First-principles data

Q: What does PBEsol give for Ge5Sn (P2/m) (+1.2% biaxial strain in the (001) plane)?
A: The unit cell dimension a is 7.238 angstrom, the unit-cell parameter b is 4.173 angstrom, the lattice constant c is 10.03 angstrom, the ρ_calc is 5.283 g/cm³, the ⟨dNN⟩ is 2.506 angstrom and the minimum distance from Ge to its nearest neighbors is 2.461 angstrom.

In the lab, HgGa2Se4 (I-4) shows a smallest direct gap of 1.95 eV (thiogallate, 300 K, optical).
Q: What does GW (G0W0 from PBE) give for defect chalcopyrite HgGa2Se4 (I-4)?
A: The calculated smallest valence-to-conduction band gap at the same k-point is 1.778 eV.

Task: estimate the GFN1-xTB (tight binding) result for N5 Nb1 V4 (R-3m) (remark: without LO-TO splitting).
Answer: highest-frequency Γ mode without LO–TO splitting 462 cm^-1

Task: estimate the r²SCAN result for Al1 Nb1 O8 Si2 (I-4m2) (remark: doubtful: it includes the strain energy of another functional's geometry).
Answer: ΔEf -3.0 eV per atom

Q: What does r2SCAN+D3(BJ) give for GaB5N3P3 (P3m1) (at 3 GPa)?
A: The unit cell dimension a is 2.761 angstrom, the lattice constant c is 17.27 angstrom, the ρ_calc is 3.766 g/cm³, the ⟨dNN⟩ is 1.732 angstrom, the minimum distance from B to its nearest neighbors is 1.543 angstrom and the longest B–X distance (X = first-shell neighbor) is 1.890 angstrom.

Task: estimate the PBE result for BaMgF2Cl2 (R-3m).
Answer: electron effective mass m* 0.87 m_e

Experimentally, TiH2 (Fm-3m) has a formation enthalpy of -144 kJ/mol (cubic, 298 K).
Task: estimate the PBEsol result for fluorite-type TiH2.
Answer: ΔEf -0.6 eV per atom

Q: What does GLLB-SC give for Ge3 N8 Si3 (R3) (remark: doubtful)?
A: The orientationally averaged effective hole mass (harmonic average) is 1.478 m_e.

Task: estimate the PBE result for Al1 As6 Ga5 (Cm) ((001) plane strained biaxially by +1%).
Answer: V/N 24 A^3/atom

Task: estimate the rSCAN result for Nb1 Ni2 Zr1 (Pm) (remark: doubtful: it includes the strain energy of another functional's geometry).
Answer: ΔEf -0.3 eV per atom

Task: estimate the PBE result for Mo3 S8 W1 (Imm2) (+1.5% strain along [001], no Poisson relaxation) (remark: doubtful).
Answer: electron effective mass m* 0.62 m_e

Q: What does LAK give for NiAs-type CrSe (P63/mmc) (+5.4% shear strain between [1-100] and [0001]) (remark: not the ground state)?
A: The calculated band gap Eg is 0.0 eV.